DFT results

formula  space group  system  functional  remark  result
Hf₂Al₃  Fdd2, No. 43  r2SCAN structure, axes c < a < b  PBEsol + Boltzmann transport with a constant relaxation time  the same calculation in r2SCAN missed its lab check on Hall coefficients for a constant mean free path  initial slope dρ_H/dB of the ordinary Hall resistivity for B ∥ a at 295 K (negative if electron-like) 3.55 ×10⁻¹⁰ m³/C; low-field ordinary Hall constant at 295 K for a field applied along the b direction (positive if hole-like) 2.91 ×10⁻¹⁰ m³/C; low-field ordinary Hall coeff. (295 K, B ∥ c, n-type negative) 4.79 ×10⁻¹⁰ m³/C; ordinary RH at 295 K (low-field limit, directional average, negative if electron-like) 3.75 ×10⁻¹⁰ m³/C
Cr₅B₃  I4/mcm, No. 140  r2SCAN structure  PBEsol + Boltzmann transport with a constant relaxation time  the same calculation in r2SCAN missed its lab check on Hall coefficients for a constant mean free path  initial slope dρ_H/dB of the ordinary Hall resistivity for B ∥ a at 295 K (negative if electron-like) -1.41 ×10⁻¹⁰ m³/C; low-field ordinary Hall coeff. (295 K, B ∥ c, n-type negative) -2.99 ×10⁻¹⁰ m³/C; ordinary RH at 295 K (low-field limit, directional average, negative if electron-like) -1.94 ×10⁻¹⁰ m³/C
LaRuSi₃  I4mm, No. 107  r2SCAN structure  r2SCAN + Boltzmann transport with a constant mean free path  this method missed its lab check; the bands' parts of the mean Hall coefficient nearly cancel, so unequal scattering could change even its sign  initial slope dρ_H/dB of the ordinary Hall resistivity for B ∥ a at 295 K (negative if electron-like) 1.12 ×10⁻¹⁰ m³/C; low-field ordinary Hall coeff. (295 K, B ∥ c, n-type negative) 1.68 ×10⁻¹⁰ m³/C; ordinary RH at 295 K (low-field limit, directional average, negative if electron-like) 1.30 ×10⁻¹⁰ m³/C
MgNi₂Sn  Fm3̄m, No. 225  r2SCAN structure  r2SCAN + SOC + Boltzmann transport with a constant relaxation time  the same calculation in r2SCAN missed its lab check on Hall coefficients for a constant mean free path  low-field ordinary Hall constant at 295 K (positive if hole-like) 0.446 ×10⁻¹⁰ m³/C
AlB2-type CaGa₂  P6/mmm, No. 191  r2SCAN structure  LAK + Boltzmann transport with a constant mean free path  the same calculation in r2SCAN missed its lab check; the lattice has imaginary phonons at 295 K in one or more functionals; a component's sign depends on the scattering that is assumed  initial slope dρ_H/dB of the ordinary Hall resistivity for B ∥ a at 295 K (negative if electron-like) 0.062 ×10⁻¹⁰ m³/C; low-field ordinary Hall coeff. (295 K, B ∥ c, n-type negative) 8.35 ×10⁻¹⁰ m³/C; ordinary RH at 295 K (low-field limit, directional average, negative if electron-like) 2.83 ×10⁻¹⁰ m³/C
La₂Pd₂In  P4/mbm, No. 127  r2SCAN structure  HSE06 + Boltzmann transport with a constant mean free path  the same calculation in r2SCAN missed its lab check; the mean Hall coefficient's sign depends on the scattering that is assumed  initial slope dρ_H/dB of the ordinary Hall resistivity for B ∥ a at 295 K (negative if electron-like) 1.79 ×10⁻¹⁰ m³/C; low-field ordinary Hall coeff. (295 K, B ∥ c, n-type negative) 2.82 ×10⁻¹⁰ m³/C; ordinary RH at 295 K (low-field limit, directional average, negative if electron-like) 2.13 ×10⁻¹⁰ m³/C
SrNi₂Al₉  P6/mmm, No. 191  r2SCAN structure  HSE06 + Boltzmann transport with a constant relaxation time  the same calculation in r2SCAN missed its lab check on Hall coefficients for a constant mean free path; the mean Hall coefficient's sign depends on the scattering that is assumed  initial slope dρ_H/dB of the ordinary Hall resistivity for B ∥ a at 295 K (negative if electron-like) 4.63 ×10⁻¹⁰ m³/C; low-field ordinary Hall coeff. (295 K, B ∥ c, n-type negative) -0.151 ×10⁻¹⁰ m³/C; ordinary RH at 295 K (low-field limit, directional average, negative if electron-like) 3.04 ×10⁻¹⁰ m³/C
B2 RhZn  -  r2SCAN structure  r2SCAN + Boltzmann transport with a constant mean free path  this method missed its lab check  low-field ordinary Hall constant at 295 K (positive if hole-like) 1.59 ×10⁻¹⁰ m³/C
fluorite-type nickel disilicide  -  -  PBEsol + Boltzmann transport with electron-phonon scattering  the same calculation in r2SCAN missed its lab check on Hall coefficients for a constant mean free path  low-field ordinary Hall constant at 295 K (positive if hole-like) 2.62 ×10⁻¹⁰ m³/C; Hall mobility limited by electron-phonon scattering at T = 295 K 24 cm²/Vs
MoNi₄  I4/m, No. 87  r2SCAN structure  r2SCAN + SOC + Boltzmann transport with a constant mean free path  the same calculation in r2SCAN missed its lab check  initial slope dρ_H/dB of the ordinary Hall resistivity for B ∥ a at 295 K (negative if electron-like) 0.424 ×10⁻¹⁰ m³/C; low-field ordinary Hall coeff. (295 K, B ∥ c, n-type negative) 1.71 ×10⁻¹⁰ m³/C; ordinary RH at 295 K (low-field limit, directional average, negative if electron-like) 0.854 ×10⁻¹⁰ m³/C
Heusler YPd₂Sn  -  r2SCAN structure  r2SCAN + Boltzmann transport with a constant relaxation time  this method missed its lab check on Hall coefficients for a constant mean free path; the lattice has imaginary phonons at 295 K in one or more functionals  low-field ordinary Hall constant at 295 K (positive if hole-like) 4.01 ×10⁻¹⁰ m³/C
AuTe₂Cl  Cmcm, No. 63  r2SCAN structure, axes a < c < b  PBEsol + Boltzmann transport with a constant relaxation time  the same calculation in r2SCAN missed its lab check on Hall coefficients for a constant mean free path; without dispersion, so weakly bound layers or chains may lie too far apart; its Fermi surface is small, so slight doping could change this greatly; a component's sign depends on the scattering that is assumed; so anisotropic that a polycrystal's value can lie far from the mean; numerically unsure, as it hardly conducts in one direction  initial slope dρ_H/dB of the ordinary Hall resistivity for B ∥ a at 295 K (negative if electron-like) -234 ×10⁻¹⁰ m³/C; low-field ordinary Hall constant at 295 K for a field applied along the b direction (positive if hole-like) 104 ×10⁻¹⁰ m³/C; low-field ordinary Hall coeff. (295 K, B ∥ c, n-type negative) -31.9 ×10⁻¹⁰ m³/C; ordinary RH at 295 K (low-field limit, directional average, negative if electron-like) -53.8 ×10⁻¹⁰ m³/C
Li₂Rh₃B₂  Pbam, No. 55  r2SCAN structure, axes c < a < b  PBEsol + Boltzmann transport with a constant relaxation time  the same calculation in r2SCAN missed its lab check on Hall coefficients for a constant mean free path; the mean Hall coefficient's sign depends on the scattering that is assumed  initial slope dρ_H/dB of the ordinary Hall resistivity for B ∥ a at 295 K (negative if electron-like) 5.46 ×10⁻¹⁰ m³/C; low-field ordinary Hall constant at 295 K for a field applied along the b direction (positive if hole-like) 3.51 ×10⁻¹⁰ m³/C; low-field ordinary Hall coeff. (295 K, B ∥ c, n-type negative) -10.0 ×10⁻¹⁰ m³/C; ordinary RH at 295 K (low-field limit, directional average, negative if electron-like) -0.358 ×10⁻¹⁰ m³/C
Y3AlC3  Pmma  r2SCAN structure, axes b < a < c  r2SCAN + SOC + Boltzmann transport with a constant mean free path  the same calculation in r2SCAN missed its lab check; without dispersion, so weakly bound layers or chains may lie too far apart; the mean Hall coefficient's sign depends on the scattering that is assumed; so anisotropic that a polycrystal's value can lie far from the mean  initial slope dρ_H/dB of the ordinary Hall resistivity for B ∥ a at 295 K (negative if electron-like) 4.83 ×10⁻¹⁰ m³/C; low-field ordinary Hall constant at 295 K for a field applied along the b direction (positive if hole-like) -0.396 ×10⁻¹⁰ m³/C; low-field ordinary Hall coeff. (295 K, B ∥ c, n-type negative) 0.365 ×10⁻¹⁰ m³/C; ordinary RH at 295 K (low-field limit, directional average, negative if electron-like) 1.60 ×10⁻¹⁰ m³/C
CaPtIn  Pnma  r2SCAN structure, axes b < a < c  r2SCAN + Boltzmann transport with a constant mean free path  this method missed its lab check; so anisotropic that a polycrystal's value can lie far from the mean  initial slope dρ_H/dB of the ordinary Hall resistivity for B ∥ a at 295 K (negative if electron-like) 3.27 ×10⁻¹⁰ m³/C; low-field ordinary Hall constant at 295 K for a field applied along the b direction (positive if hole-like) -3.02 ×10⁻¹⁰ m³/C; low-field ordinary Hall coeff. (295 K, B ∥ c, n-type negative) 2.55 ×10⁻¹⁰ m³/C; ordinary RH at 295 K (low-field limit, directional average, negative if electron-like) 0.935 ×10⁻¹⁰ m³/C
Al₂Y  Fd3̄m, No. 227  r2SCAN structure  HSE06 + Boltzmann transport with a constant mean free path  the same calculation in r2SCAN missed its lab check  low-field ordinary Hall constant at 295 K (positive if hole-like) 2.53 ×10⁻¹⁰ m³/C
CaPd₂P₂  I4/mmm, No. 139  r2SCAN structure  r2SCAN + Boltzmann transport with a constant mean free path  this method missed its lab check; the mean Hall coefficient's sign depends on the scattering that is assumed; the bands' parts of the mean Hall coefficient nearly cancel, so unequal scattering could change even its sign  initial slope dρ_H/dB of the ordinary Hall resistivity for B ∥ a at 295 K (negative if electron-like) 0.007 ×10⁻¹⁰ m³/C; low-field ordinary Hall coeff. (295 K, B ∥ c, n-type negative) 0.458 ×10⁻¹⁰ m³/C; ordinary RH at 295 K (low-field limit, directional average, negative if electron-like) 0.157 ×10⁻¹⁰ m³/C
tetragonal tin monophosphide  -  -  RPBE + Boltzmann transport with electron-phonon scattering  the same calculation in r2SCAN missed its lab check on Hall coefficients for a constant mean free path; so anisotropic that a polycrystal's value can lie far from the mean  initial slope dρ_H/dB of the ordinary Hall resistivity for B ∥ a at 295 K (negative if electron-like) -2.18 ×10⁻¹⁰ m³/C; low-field ordinary Hall coeff. (295 K, B ∥ c, n-type negative) -2.29 ×10⁻¹⁰ m³/C; ordinary RH at 295 K (low-field limit, directional average, negative if electron-like) -2.22 ×10⁻¹⁰ m³/C; phonon-limited μH at 295 K (from directional averages) 21 cm²/Vs
CaPb  P4/mmm, No. 123  r2SCAN structure  PBEsol + Boltzmann transport with a constant relaxation time  the same calculation in r2SCAN missed its lab check on Hall coefficients for a constant mean free path; the lattice has imaginary phonons at 295 K in one or more functionals; the mean Hall coefficient's sign depends on the scattering that is assumed; so anisotropic that a polycrystal's value can lie far from the mean  initial slope dρ_H/dB of the ordinary Hall resistivity for B ∥ a at 295 K (negative if electron-like) 0.161 ×10⁻¹⁰ m³/C; low-field ordinary Hall coeff. (295 K, B ∥ c, n-type negative) -0.464 ×10⁻¹⁰ m³/C; ordinary RH at 295 K (low-field limit, directional average, negative if electron-like) -0.047 ×10⁻¹⁰ m³/C
NbGe2  P6222  r2SCAN structure  r2SCAN + Boltzmann transport with a constant mean free path  this method missed its lab check  initial slope dρ_H/dB of the ordinary Hall resistivity for B ∥ a at 295 K (negative if electron-like) 2.99 ×10⁻¹⁰ m³/C; low-field ordinary Hall coeff. (295 K, B ∥ c, n-type negative) 1.85 ×10⁻¹⁰ m³/C; ordinary RH at 295 K (low-field limit, directional average, negative if electron-like) 2.61 ×10⁻¹⁰ m³/C
HfIrSn  P-62m  r2SCAN structure  HSE06 + Boltzmann transport with a constant relaxation time  the same calculation in r2SCAN missed its lab check on Hall coefficients for a constant mean free path; so anisotropic that a polycrystal's value can lie far from the mean; numerically unsure, as it hardly conducts in one direction  initial slope dρ_H/dB of the ordinary Hall resistivity for B ∥ a at 295 K (negative if electron-like) 10.4 ×10⁻¹⁰ m³/C; low-field ordinary Hall coeff. (295 K, B ∥ c, n-type negative) 10.5 ×10⁻¹⁰ m³/C; ordinary RH at 295 K (low-field limit, directional average, negative if electron-like) 10.5 ×10⁻¹⁰ m³/C
Hf₂Cd  I4/mmm, No. 139  r2SCAN structure  HSE06 + Boltzmann transport with a constant relaxation time  the same calculation in r2SCAN missed its lab check on Hall coefficients for a constant mean free path; a component's sign depends on the scattering that is assumed  initial slope dρ_H/dB of the ordinary Hall resistivity for B ∥ a at 295 K (negative if electron-like) 20.9 ×10⁻¹⁰ m³/C; low-field ordinary Hall coeff. (295 K, B ∥ c, n-type negative) 2.96 ×10⁻¹⁰ m³/C; ordinary RH at 295 K (low-field limit, directional average, negative if electron-like) 14.9 ×10⁻¹⁰ m³/C
rock-salt hafnium nitride  Fm3̄m, No. 225  r2SCAN structure  r2SCAN + SOC + Boltzmann transport with a constant mean free path  the same calculation in r2SCAN missed its lab check  low-field ordinary Hall constant at 295 K (positive if hole-like) -1.12 ×10⁻¹⁰ m³/C
Zr₂Cu  C2/m, No. 12  r2SCAN structure, axes b < c < a  r2SCAN + Boltzmann transport with a constant relaxation time  this method missed its lab check on Hall coefficients for a constant mean free path; the mean Hall coefficient's sign depends on the scattering that is assumed  ordinary RH at 295 K (low-field limit, directional average, negative if electron-like) -1.33 ×10⁻¹⁰ m³/C
LuRh₃C  Pm3̄m, No. 221  r2SCAN structure  r2SCAN + Boltzmann transport with a constant relaxation time  this method missed its lab check on Hall coefficients for a constant mean free path; the mean Hall coefficient's sign depends on the scattering that is assumed  low-field ordinary Hall constant at 295 K (positive if hole-like) 73.6 ×10⁻¹⁰ m³/C
RbAu₅  P6/mmm, No. 191  r2SCAN structure  r2SCAN + SOC + Boltzmann transport with a constant mean free path  the same calculation in r2SCAN missed its lab check; a component's sign depends on the scattering that is assumed  initial slope dρ_H/dB of the ordinary Hall resistivity for B ∥ a at 295 K (negative if electron-like) -0.288 ×10⁻¹⁰ m³/C; low-field ordinary Hall coeff. (295 K, B ∥ c, n-type negative) -2.95 ×10⁻¹⁰ m³/C; ordinary RH at 295 K (low-field limit, directional average, negative if electron-like) -1.18 ×10⁻¹⁰ m³/C
YReB₄  Pbam, No. 55  r2SCAN structure, axes c < a < b  r2SCAN + SOC + Boltzmann transport with a constant relaxation time  the same calculation in r2SCAN missed its lab check on Hall coefficients for a constant mean free path; the mean Hall coefficient's sign depends on the scattering that is assumed  initial slope dρ_H/dB of the ordinary Hall resistivity for B ∥ a at 295 K (negative if electron-like) 5.18 ×10⁻¹⁰ m³/C; low-field ordinary Hall constant at 295 K for a field applied along the b direction (positive if hole-like) 4.98 ×10⁻¹⁰ m³/C; low-field ordinary Hall coeff. (295 K, B ∥ c, n-type negative) 3.08 ×10⁻¹⁰ m³/C; ordinary RH at 295 K (low-field limit, directional average, negative if electron-like) 4.41 ×10⁻¹⁰ m³/C
Nb₂PdS₆  C2/m, No. 12  r2SCAN structure, axes b < c < a  r2SCAN + SOC + Boltzmann transport with a constant mean free path  the same calculation in r2SCAN missed its lab check; without dispersion, so weakly bound layers or chains may lie too far apart; it has a gap, or nearly one, in some functional, so may be no metal; the mean Hall coefficient's sign depends on the scattering that is assumed; so anisotropic that a polycrystal's value can lie far from the mean; numerically unsure, as it hardly conducts in one direction  ordinary RH at 295 K (low-field limit, directional average, negative if electron-like) -22.1 ×10⁻¹⁰ m³/C
BaZn2Sn2  P4/nmm  r2SCAN structure  HSE06 + Boltzmann transport with a constant mean free path  the same calculation in r2SCAN missed its lab check; may not be converged; so anisotropic that a polycrystal's value can lie far from the mean  initial slope dρ_H/dB of the ordinary Hall resistivity for B ∥ a at 295 K (negative if electron-like) 14.6 ×10⁻¹⁰ m³/C; low-field ordinary Hall coeff. (295 K, B ∥ c, n-type negative) 0.262 ×10⁻¹⁰ m³/C; ordinary RH at 295 K (low-field limit, directional average, negative if electron-like) 9.84 ×10⁻¹⁰ m³/C
hcp calcium  -  r2SCAN structure  r2SCAN + Boltzmann transport with a constant relaxation time  this method missed its lab check on Hall coefficients for a constant mean free path; the mean Hall coefficient's sign depends on the scattering that is assumed  initial slope dρ_H/dB of the ordinary Hall resistivity for B ∥ a at 295 K (negative if electron-like) -0.318 ×10⁻¹⁰ m³/C; low-field ordinary Hall coeff. (295 K, B ∥ c, n-type negative) 2.51 ×10⁻¹⁰ m³/C; ordinary RH at 295 K (low-field limit, directional average, negative if electron-like) 0.624 ×10⁻¹⁰ m³/C
SrAl₂Si₂  P3̄m1, No. 164  r2SCAN structure  LAK + Boltzmann transport with a constant relaxation time  the same calculation in r2SCAN missed its lab check on Hall coefficients for a constant mean free path; its Fermi surface is small, so slight doping could change this greatly; the mean Hall coefficient's sign depends on the scattering that is assumed; so anisotropic that a polycrystal's value can lie far from the mean  initial slope dρ_H/dB of the ordinary Hall resistivity for B ∥ a at 295 K (negative if electron-like) 279 ×10⁻¹⁰ m³/C; low-field ordinary Hall coeff. (295 K, B ∥ c, n-type negative) 424 ×10⁻¹⁰ m³/C; ordinary RH at 295 K (low-field limit, directional average, negative if electron-like) 327 ×10⁻¹⁰ m³/C
LaNi₂Al₃  Cmcm, No. 63  r2SCAN structure, axes c < b < a  HSE06 + Boltzmann transport with a constant mean free path  the same calculation in r2SCAN missed its lab check; the mean Hall coefficient's sign depends on the scattering that is assumed  initial slope dρ_H/dB of the ordinary Hall resistivity for B ∥ a at 295 K (negative if electron-like) 3.25 ×10⁻¹⁰ m³/C; low-field ordinary Hall constant at 295 K for a field applied along the b direction (positive if hole-like) 1.72 ×10⁻¹⁰ m³/C; low-field ordinary Hall coeff. (295 K, B ∥ c, n-type negative) -7.45 ×10⁻¹⁰ m³/C; ordinary RH at 295 K (low-field limit, directional average, negative if electron-like) -0.825 ×10⁻¹⁰ m³/C